First-principles data

Calculations on Sr3CaS4 [P4/mmm] with DFT-PBEsol yield a θD from elastic constants of 358.7 K.